Simulation summary

[MACE-MPA-0 (machine-learned potential)] ZnAgPdBa (R3m): stiffness matrix element C44 = 12.47 GPa, Poisson's ratio (Hill) = 0.310, polycrystalline longitudinal elastic wave velocity vl = 3.040 km s⁻¹, transverse wave speed cT in a polycrystalline solid = 1.595 km s⁻¹, Debye temperature from elastic constants = 180.2 K
[sX-LDA] Ga₂Si₄O₁₁ (P-1): calculated Eg^dir = 5.272 eV
[HSE] Ga₃CuAs₂Se₂ (P-4m2), under 4.5 GPa: calculated Eg^dir = 1.243 eV
[HSE] Nb2PtAl3 (P63/mmc): bulk modulus B = 182 GPa
[DFT-LDA] NiSrGeN (P4/nmm): calculated bandgap = 0.00 eV
[HSE] ScGdO₂ (R-3m): cell volume per atom = 17.4 Å³ per atom
[LDA (VWN)] Ni₄YGe (Cmmm): calculated bandgap = 0.00 eV
[optB86b-vdW] Ir₇Ni (Fm-3m): cell volume per atom = 14.1 Å³ per atom
[rVV10] ZrTiTe4 (C2/m): lowest zone-center optical phonon frequency (negative if imaginary) = 46.94 1/cm
[HSE] Al₂NiAg₃La₂ (P3m1), at the lattice parameters of La₂Pd₃NiAl₂: near-Fermi-level density of states (DOS, window half-width ≈ 0.2 eV) = 0.583 states/eV per atom
[TASK] ordered PbCdS₁.₅Se₀.₅ (R-3m), +1.2% [1-100]/[0001] shear strain: calculated bandgap = 1.36 eV
[rVV10] Sc2AsPSe8 (P1), on the lattice of Au2AsPSe8: lowest zone-center optical phonon frequency (negative if imaginary) = 30.67 1/cm
[DFT-LDA] In₄NPSbAs (I-4): ΔHf = -0.10 eV per atom
[GGA-PBEsol] wurtzite CdS, uniaxial [11-20] strain of +1%: lowest zone-center optical phonon frequency (negative if imaginary) = 43.49 1/cm, lattice thermal conductivity (κxx + κyy + κzz)/3 at 300 K = 13.94 W m-1 K-1, lattice thermal conductivity perpendicular to the c axis at 300 K = 13.85 W m-1 K-1, c-axis component of the lattice thermal conductivity tensor at 300 K = 14.11 W m-1 K-1, mean phonon thermal conductivity κph at 300 K, excluding phonon-isotope scattering = 14.67 W m-1 K-1 [lab value: unstrained CdS (P63mc): thermal conductivity 0.16 W/(cm K) (283 K), thermal conductivity 20 W/(m K) (along c, 300 K); unstrained CdS (greenockite, P63mc): thermal conductivity 14 W/(m K) (in the basal plane)]
[PET-OMat-S (machine-learned potential)] ordered Ga₀.₂₅Al₀.₇₅P₀.₅As₀.₅ (Amm2), under 6 GPa: cell volume per atom = 20.7 Å³ per atom
[r²SCAN] InGeGaTe₃ (I4mm), under biaxial strain of +2% in the (100) plane, other dimensions fixed: nearest-neighbor distance averaged over all atoms = 2.884 Å, shortest center-to-vertex distance in the Ge coordination polyhedron = 2.761 Å, first-shell Ge bond distance (max.) = 3.014 Å
[PET-OMat-S (machine-learned potential)] K₂SiCl₆ (Fm-3m): bulk modulus B = 12 GPa
[HSE] Nb₂Ge (P-62m): cell volume per atom = 16.9 Å³ per atom
[DFT-LDA] Ca6HfSe2S6 (Fm-3m): cell volume per atom = 23.4 Å³ per atom
[GGA-PBEsol] Bi₂Ga₂CaO₇ (R32): effective mass of electrons = 0.91 m0
[PET-OMat-S (machine-learned potential)] ScYC (P2/m): GH = 33.87 GPa, aggregate Young's modulus Y (VRH) = 86.27 GPa, Poisson's ratio (Hill) = 0.274, polycrystalline longitudinal elastic wave velocity vl = 5.246 km s⁻¹, transverse wave speed cT in a polycrystalline solid = 2.929 km s⁻¹, Debye temperature from elastic constants = 355.0 K
[N12] ordered Cd₀.₂₅Hg₀.₇₅Te (P-4m2), at the lattice parameters of MgHg₃Te₄: lowest zone-center optical phonon frequency (negative if imaginary) = 21.70 1/cm
[SCAN+rVV10] MgAgAs-type PtTiGe, -3% equibiaxial strain in (110): cell volume per atom = 16.4 Å³ per atom
[GGA-PBEsol] PbTe (P63/mmc), -1.6% uniaxial strain along [11-20] (remark: doubtful: the smearing may have much effect on the result): lowest zone-center optical phonon frequency (negative if imaginary) = 32.14 1/cm